First-principles data

DFT (r2SCAN) predicts that a Zn atom (bonded to 5 O; 3.03 Å from the defect) at an O vacancy holding one H (charge -1; as H on metal; the missing O was bonded to 3 In and 1 Zn; nearest metals Zn at 1.6 Å, In at 1.9 Å, In at 2.4 Å, In at 2.4 Å and Ga at 3.5 Å) in amorphous InGaZnO$_4$ (remark: such values missed their lab check; a learned potential made the glass; metals trap two of the electrons, and in HSE06 such forms are almost never as stable as charge +1) has a ⁶⁷Zn quadrupolar coupling constant C_Q of 15.4 MHz and a quadrupolar asymmetry parameter η$_Q$ of 0.05. DFT (r2SCAN) predicts that a Zn atom (bonded to 4 O; 3.57 Å from the defect) at an O vacancy holding one H (charge +1; as H on metal; the missing O was bonded to 3 In and 1 Zn; nearest metals Zn at 2.0 Å, In at 2.2 Å, In at 2.2 Å, In at 2.7 Å and Zn at 3.3 Å) in amorphous In-Zn mixed oxide with a molar In-to-Zn ratio of 1:1 (remark: such values missed their lab check; a learned potential made the glass) has a ⁶⁷Zn quadrupolar coupling constant C_Q of 28.9 MHz and a quadrupolar asymmetry parameter η$_Q$ of 0.22. DFT (r2SCAN) predicts that a Zn atom (bonded to 4 O; 3.46 Å from the defect) at interstitial H (charge -1; as H on metal; nearest metals In at 1.9 Å, In at 2.0 Å, Zn at 3.1 Å, Zn at 3.2 Å and In at 3.3 Å) in amorphous InGaZnO_x (In/Ga/Zn molar ratio 2/1/2) (remark: such values missed their lab check; a learned potential made the glass; the structure isn't a minimum in HSE06; usually not the lowest form at this charge) has a ⁶⁷Zn quadrupolar coupling constant C_Q of -23.9 MHz and a quadrupolar asymmetry parameter η$_Q$ of 0.38. LAK on r2SCAN geometries predicts that a Zn atom (bonded to 3 O at 1.94 to 1.95 Å) in amorphous In-Zn mixed oxide with a molar In-to-Zn ratio of 1:2 (defect-free, quenched sample 2) (remark: such values missed their lab check; a learned potential made the glass) has a ⁶⁷Zn quadrupolar coupling constant C_Q of 49.1 MHz.